First-principles data

vdW-DF-cx gives Rb<sub>2</sub>FeSe<sub>2</sub>O<sub>6</sub> (R-3m, no. 166) a largest spin moment on one atom of 3.614 μB.
PBEsol+D3(BJ) gives Li<sub>3</sub>Tl<sub>12</sub>SF<sub>14</sub> (P1, no. 1) a largest spin moment on one atom of 0.377 μB.
HISS gives the triclinic CuWO<sub>4</sub>(110) surface (P-1, no. 2) (3.4 Å slab) (remark: not the ground state) a largest spin moment on one atom of 0.780 μB.
SCAN+rVV10 predicts that NpOSe (P4/nmm) has a largest spin moment on one atom of 3.361 μB.
r2SCAN+rVV10 predicts that Cu2MnSiSe4 (I-42m) has a largest spin moment on one atom of 4.404 μB.
MS1 predicts that CdFe2O4 (I41/amd) has a largest spin moment on one atom of 4.095 μB.
r2SCAN+D3(BJ) predicts that HfTi<sub>2</sub>VO<sub>8</sub> (Cm, no. 8) has a largest spin moment on one atom of 0.791 μB.
In experiments on DyVO4 (I41/amd), the ordered moment is 9 μB (for Dy, 1.85 K). r2SCAN gives zircon-type DyVO<sub>4</sub> a largest spin moment on one atom of 4.858 μB.
HSE06 predicts that a (010) film of W2MoVO8 (about 10 Å thick (on the ordered crystal's own axes)) (remark: doubtful) has a largest spin moment on one atom of 2.103 μB.
optB86b-vdW+U gives EuBi<sub>2</sub>O<sub>4</sub>Cl (P4/mmm, no. 123) a largest spin moment on one atom of 5.935 μB.
HSE06 predicts that CsRbPuO<sub>2</sub>Br<sub>4</sub> (Cm, no. 8) has a largest spin moment on one atom of 2.327 μB.
HSE06 predicts that an iron-for-manganese substitution in YMnCrSi<sub>2</sub> (I-4m2, no. 119) (1 out of 5) has a largest spin moment on one atom of 4.026 μB.
PBEsol+U predicts that SrVO<sub>3</sub> (P2<sub>1</sub>/m, no. 11) has a largest spin moment on one atom of 1.016 μB.
LDA gives NiCN<sub>2</sub> (Cmcm, no. 63) a largest spin moment on one atom of 1.067 μB.
r2SCAN+rVV10 predicts that the post-perovskite NaCoF<sub>3</sub>(110) surface (11.4 Å slab) has a largest spin moment on one atom of 2.692 μB.
PBEsol predicts that the NaLiCuF<sub>6</sub>(11-20) surface (P312, no. 149) (5.0 Å slab) has a largest spin moment on one atom of 0.512 μB.
HSE06 gives the NbNiSi<sub>2</sub>(100) surface (P4/nmm, no. 129) (3.5 Å slab) a largest spin moment on one atom of 0.024 μB.
HISS gives the CoIn<sub>2</sub>(100) surface (Fddd, no. 70) (6.4 Å slab) a largest spin moment on one atom of 1.909 μB.
PBEsol predicts that a neutral missing iodine atom in LiNi<sub>2</sub>IO<sub>6</sub> (R3, no. 146) (supercell of 40 atoms) has a largest spin moment on one atom of 1.390 μB.
BLYP+U+SOC gives a gadolinium-for-tungsten substitution in NiWO<sub>4</sub> (P2/c, no. 13) (1 out of 4) (remark: not the ground state) a largest spin moment on one atom of 6.779 μB and a largest orbital moment on one atom, in size of 0.154 μB.
PBEsol predicts that the epsilon-HFeO<sub>2</sub>(100) surface (8.3 Å slab) has a largest spin moment on one atom of 3.454 μB.
HSE06 predicts that a slab model of the (110) surface of Fe<sub>5</sub>CoNi<sub>4</sub> (t<sub>film</sub> ≈ 8 Å, surface ∥ parent {310}_tet, Pd replacing the outermost Fe) has a largest spin moment on one atom of 3.376 μB.
HSE06 predicts that the MnFe<sub>2</sub>F<sub>8</sub>(110) surface (I-42m, no. 121) (10.0 Å slab) (remark: not the ground state; doubtful: the result may have an error that comes from the set-up or the analysis) has a largest spin moment on one atom of 4.511 μB.
PBEsol+SOC gives MgFeAlO4 (Imma) a largest spin moment on one atom of 3.914 μB and a largest orbital moment on one atom, in size of 0.018 μB.